ScRh3B in Pm-3m, #221, neutral rhodium-site vacancy (V_{Rh}), supercell of 35 atoms; r²SCAN; mean radial shift ⟨Δr⟩ of the defect's first neighbours (negative if inward) -0.492 angstrom; largest atomic shift in the host crystal 0.492 angstrom
InAl6P4As3 in R3m, #160, neutral arsenic-on-aluminum antisite defect (As_{Al}) (site 3 of 6), supercell of 42 atoms; HSE; mean radial shift ⟨Δr⟩ of the defect's first neighbours (negative if inward) 0.125 angstrom; largest atomic shift in the host crystal 0.142 angstrom
Sr2H2BrI in P4mm, neutral I-on-Br antisite, 24-atom cell; r²SCAN; mean radial shift ⟨Δr⟩ of the defect's first neighbours (negative if inward) 0.021 angstrom; largest atomic shift in the host crystal 0.086 angstrom
Cd7ZnSe5Te3 in Pm, #6, neutral zinc-on-tellurium antisite defect (Zn_{Te}) (site 3 of 3), supercell of 32 atoms; HSE; mean radial shift ⟨Δr⟩ of the defect's first neighbours (negative if inward) -0.141 angstrom; largest atomic shift in the host crystal 0.900 angstrom
Ti2Pd2InSb in Fdd2, #43, neutral titanium-on-palladium antisite defect (Ti_{Pd}), supercell of 24 atoms; r²SCAN; mean radial shift ⟨Δr⟩ of the defect's first neighbours (negative if inward) 0.032 angstrom; largest atomic shift in the host crystal 0.073 angstrom
K2SrThS4 in P2/m, #10, neutral potassium-site vacancy (V_{K}) (site 2 of 2), supercell of 48 atoms; r²SCAN; mean radial shift ⟨Δr⟩ of the defect's first neighbours (negative if inward) 0.051 angstrom; largest atomic shift in the host crystal 0.135 angstrom
ScZnVO4 in Imma, #74, neutral scandium-on-vanadium antisite defect (Sc_{V}), supercell of 28 atoms; r²SCAN; mean radial shift ⟨Δr⟩ of the defect's first neighbours (negative if inward) 0.058 angstrom; largest atomic shift in the host crystal 0.076 angstrom
Ti2Ta5Nb in I4/mmm, #139, neutral tantalum-on-titanium antisite defect (Ta_{Ti}), supercell of 32 atoms; r²SCAN; mean radial shift ⟨Δr⟩ of the defect's first neighbours (negative if inward) -0.005 angstrom; largest atomic shift in the host crystal 0.028 angstrom
VNi2Si3 in R3m, neutral Ni vacancy (next to 5 Si and 3 V), 24-atom cell; r²SCAN; mean radial shift ⟨Δr⟩ of the defect's first neighbours (negative if inward) -0.135 angstrom; largest atomic shift in the host crystal 0.289 angstrom
In3GaS4Te2 in Cm, neutral In vacancy (site 3 of 3), 30-atom cell; r²SCAN; mean radial shift ⟨Δr⟩ of the defect's first neighbours (negative if inward) -0.293 angstrom; largest atomic shift in the host crystal 0.873 angstrom
Hf2ZrTiS8 in P3m1, #156, neutral sulfur-site vacancy (V_{S}) (site 2 of 8), supercell of 36 atoms; r2SCAN+D3(BJ); mean radial shift ⟨Δr⟩ of the defect's first neighbours (negative if inward) 0.302 angstrom; largest atomic shift in the host crystal 0.322 angstrom
MgPd14In in P4/mmm, #123, neutral indium-on-palladium antisite defect (In_{Pd}) (site 1 of 5), supercell of 32 atoms; r²SCAN; mean radial shift ⟨Δr⟩ of the defect's first neighbours (negative if inward) 0.011 angstrom; largest atomic shift in the host crystal 0.018 angstrom
W2TiMoTe8 in Pmm2, #25, neutral tungsten-site vacancy (V_{W}) (site 1 of 2), supercell of 24 atoms; r2SCAN+rVV10; mean radial shift ⟨Δr⟩ of the defect's first neighbours (negative if inward) -0.046 angstrom; largest atomic shift in the host crystal 0.125 angstrom
Ta2Mo2S5Se3 in P3m1, #156, neutral sulfur-on-selenium antisite defect (S_{Se}) (site 2 of 3), supercell of 48 atoms; r2SCAN+D3(BJ); mean radial shift ⟨Δr⟩ of the defect's first neighbours (negative if inward) -0.030 angstrom
TlAsSe3 in P21, #4, neutral arsenic-site vacancy (V_{As}), supercell of 40 atoms; r²SCAN; mean radial shift ⟨Δr⟩ of the defect's first neighbours (negative if inward) -0.688 angstrom; largest atomic shift in the host crystal 2.166 angstrom
SnSi3C2Ge2 in Fmm2, #42, neutral germanium-on-silicon antisite defect (Ge_{Si}) (site 2 of 2), supercell of 32 atoms; r²SCAN; mean radial shift ⟨Δr⟩ of the defect's first neighbours (negative if inward) -0.016 angstrom
Cd2Hg2Se3Te in P3m1, #156, neutral mercury-on-cadmium antisite defect (Hg_{Cd}) (next to 1 Se and 3 Te), supercell of 32 atoms; r²SCAN; mean radial shift ⟨Δr⟩ of the defect's first neighbours (negative if inward) 0.013 angstrom; largest atomic shift in the host crystal 0.018 angstrom
GaAlAs2 in Cm, #8, neutral arsenic-on-gallium antisite defect (As_{Ga}), supercell of 40 atoms; GGA-PBEsol (remark: doubtful: the result may have an error that comes from the set-up or the analysis); mean radial shift ⟨Δr⟩ of the defect's first neighbours (negative if inward) 0.016 angstrom
PtPd4Se8 in R-3m, #166, neutral palladium-site vacancy (V_{Pd}) (site 2 of 2), supercell of 52 atoms; r²SCAN; mean radial shift ⟨Δr⟩ of the defect's first neighbours (negative if inward) 0.276 angstrom; largest atomic shift in the host crystal 0.403 angstrom
Pd2Au3AgIn3 in P-62m, #189, neutral gold-site vacancy (V_{Au}), supercell of 27 atoms; r²SCAN; mean radial shift ⟨Δr⟩ of the defect's first neighbours (negative if inward) -0.073 angstrom; largest atomic shift in the host crystal 0.234 angstrom
Ba7Al10 in R-3m, #166, neutral barium-site vacancy (V_{Ba}) (13-fold site), supercell of 34 atoms; r²SCAN; mean radial shift ⟨Δr⟩ of the defect's first neighbours (negative if inward) -0.034 angstrom; largest atomic shift in the host crystal 0.276 angstrom
UPS in P4/nmm, neutral S-on-P antisite, 24-atom cell; GGA-PBEsol; mean radial shift ⟨Δr⟩ of the defect's first neighbours (negative if inward) 0.063 angstrom; largest atomic shift in the host crystal 0.163 angstrom
Ba3ZrTa2O9 in P4/mmm, #123, neutral oxygen-site vacancy (V_{O}) (site 3 of 4), supercell of 30 atoms; r²SCAN; mean radial shift ⟨Δr⟩ of the defect's first neighbours (negative if inward) -0.004 angstrom; largest atomic shift in the host crystal 0.013 angstrom
NbOBrI2 in C2/m, #12, neutral niobium-on-iodine antisite defect (Nb_{I}) (1-fold site), supercell of 30 atoms; r2SCAN+rVV10; mean radial shift ⟨Δr⟩ of the defect's first neighbours (negative if inward) -0.097 angstrom; largest atomic shift in the host crystal 2.080 angstrom